DFT results

* CGe2 [I41/amd, no. 141]: DFT (r2SCAN) volume 15.2 A^3/atom
* InScO3 [R3c, no. 161]: DFT (r2SCAN) elastic tensor component C33 242.0 GPa, elastic tensor component C44 77.22 GPa, VRH Poisson's ratio 0.316, longitudinal sound velocity vl (polycrystalline) 7.099 km/s, polycrystalline transverse sound velocity 3.679 km/s, elastic-constant Debye temperature TD 530.9 K
* ordered W0.5Mo0.5Pt [P4/mmm, no. 123]: DFT (r2SCAN) elastic-constant Debye temperature TD 387.4 K
* ordered CaCu2Te1.5Se0.5 [Cm, no. 8]: SevenNet-l3i5 (machine-learned potential) volume 23.2 A^3/atom
* Pd2Ni3In3 [P-62m, no. 189]: DFT (PBEsol) lowest optical-branch frequency at the BZ center (negative for an imaginary mode) 57.37 cm⁻¹
* Mg2Si [Fm-3m, no. 225], 6 GPa: DFT (r2SCAN) a 6.150 angstrom, crystal density 2.190 g/cc, average nearest-neighbor distance 2.663 angstrom, minimum distance from Si to its nearest neighbors 2.663 angstrom, d_max from Si to its first coordination shell 2.663 angstrom, volumetric change -8.214 %; vs experiment: Mg2Si (cubic, Fm-3m) at ambient pressure: density = 1.94 g/cm³ (298 K); Mg2Si (β, cubic, Fm-3m) at ambient pressure: a = 6.39 Å (precipitate phase in Al-Mg-Si alloys)
* AgMgSn [I4mm, no. 107]: WC (remark: doubtful) electronic DOS in a window of about ±0.2 eV centered on the Fermi energy 0.366 states/eV per atom, mean Fermi velocity ⟨vF⟩ 10.36 10⁵ m/s
* SrMgAg5 [I-4m2, no. 119], +1.5% [001] uniaxial strain: PET-OMAD-S (machine-learned potential) volume 20.0 A^3/atom
* YNbSe4 [C2/c, no. 15]: r²SCAN+SOC (remark: doubtful: the gap is so narrow that the bands may be crossed or inverted) computed minimum direct band gap 0.359 eV
* BePbSn2Te4 [P2/m, no. 10]: DFT (r2SCAN) (remark: without LO-TO splitting) highest phonon wavenumber at q = 0 (without LO–TO splitting) 257 cm⁻¹
* LaZrN2 [R-3m, no. 166], using the YZrN2 cell parameters: rev-vdW-DF2 electronic DOS in a window of about ±0.2 eV centered on the Fermi energy 0.227 states/eV per atom, mean Fermi velocity ⟨vF⟩ 8.321 10⁵ m/s
* TiPdGe [P-62m, no. 189], -1% [11-20] uniaxial strain: DFT (r2SCAN) electronic DOS in a window of about ±0.2 eV centered on the Fermi energy 0.513 states/eV per atom, energy relative to the unstrained structure 0.870 meV/atom, uniaxial stress (+ tensile, − compressive) -1.584 GPa
* FePb2 [Fmmm]: PET-OMat-S (machine-learned potential) formation energy 0.31 eV atom⁻¹
* Y3Au2Ga [P4/mmm], +1.5% uniaxial strain along [100]: DFT (PBEsol) lowest optical-branch frequency at the BZ center (negative for an imaginary mode) 46.62 cm⁻¹
* ordered SnS0.75Se0.25Te [P3m1, no. 156]: hybrid DFT (HSE06) computed energy gap 0.00 eV
* VW [Fd-3m]: SCAN electronic DOS in a window of about ±0.2 eV centered on the Fermi energy 0.874 states/eV per atom, mean Fermi velocity ⟨vF⟩ 5.278 10⁵ m/s, total energy with respect to the Cmmm structure -14.46 meV/atom
* CaNi2Al [R-3m, no. 166]: MS1 electronic DOS in a window of about ±0.2 eV centered on the Fermi energy 0.575 states/eV per atom, mean Fermi velocity ⟨vF⟩ 4.745 10⁵ m/s
* NaCuF2 [R-3m, no. 166]: mBEEF (remark: doubtful) harmonic mean of the directional hole effective masses 6.621 m₀
* ordered Mg0.4Cd0.6S0.6Te0.4 [R3m, no. 160]: DFT (PBEsol) computed minimum direct band gap 0.149 eV
* Si6Sn2CGe3 [Fmm2]: GFN1-xTB (tight binding) bulk modulus 80 GPa
* Mn2N [P63/mmc, no. 194], (0001) biaxial strain, ε∥ = +3.6%, ε⊥ = 0: hybrid DFT (HSE06) (remark: without LO-TO splitting) highest phonon wavenumber at q = 0 (without LO–TO splitting) 583 cm⁻¹
* Hg2PdCu3 [P-3m1, no. 164]: hybrid DFT (HSE06) electronic DOS in a window of about ±0.4 eV centered on the Fermi energy 0.258 states/eV per atom, highest phonon frequency at q = 0 for the cell used in the calculation 168.1 cm⁻¹, mixing enthalpy with respect to Pm-3m PdCu and Pm-3m HgCu -45.68 meV/atom
* SrCaGa [P4/nmm, no. 129]: hybrid DFT (HSE06) formation energy -0.27 eV atom⁻¹
* Cu2CdGeSe2Te2 [Fmm2, no. 42]: DFT (r2SCAN) volume 25.8 A^3/atom
* Ba3SrBi2O [Immm, no. 71]: DFT (r2SCAN) (remark: doubtful: the cell and its end members may not have kept one structure) mixing enthalpy with respect to I4/mmm Ba4Bi2O and I4/mmm Sr4Bi2O -14.85 meV/atom
* ordered CsAuSe1.5S0.5 [Amm2, no. 38]: DFT (PBEsol) formation energy -0.61 eV atom⁻¹
* β-ZrSi, (010)-plane biaxial strain: +3%: DFT (r2SCAN) d_max from Si to its first coordination shell 2.915 angstrom, (010) out-of-plane strain -1.210 %
* Hf2SnS3Se3 [R3]: rVV10 (remark: without LO-TO splitting) highest phonon wavenumber at q = 0 (without LO–TO splitting) 299 cm⁻¹
* Li2Na2ZrS3Se [P1]: PET-OMat-S (machine-learned potential) G_VRH 8.34 GPa, Hill-averaged Young's modulus 20.35 GPa, VRH Poisson's ratio 0.220, longitudinal sound velocity vl (polycrystalline) 3.242 km/s, polycrystalline transverse sound velocity 1.943 km/s, elastic-constant Debye temperature TD 212.7 K
* IF3 [Cmc21, no. 36], 1 GPa: HSE06+D3(BJ) computed minimum direct band gap 3.027 eV
* Na2MoO2Se2 [C2/c, no. 15], using the Na2MoO2S2 cell parameters: HISS (remark: doubtful: it relaxed to a cell whose proportions differ from the given one's by over 8%) lowest optical-branch frequency at the BZ center (negative for an imaginary mode) 29.41 cm⁻¹
* MgO [Fm-3m, no. 225], under +1.5% shear between [001] and [110]: DFT (PBEsol) low-frequency dielectric constant 10.4; vs experiment: unstrained MgO (cubic, Fm-3m): static permittivity = 9.65 (298 K)